Calculated properties

mercury indium gallium telluride (HgInGaTe₄) in I4̄
functional: PBE
elastic constant C13: 18.74 GPa
elastic constant C33: 34.95 GPa
elastic constant C44: 18.70 GPa
Poisson's ratio from the Hill-averaged bulk and shear moduli: 0.259
speed of sound (longitudinal, polycrystalline): 2.580 km/s
vt (polycrystal): 1.472 km/s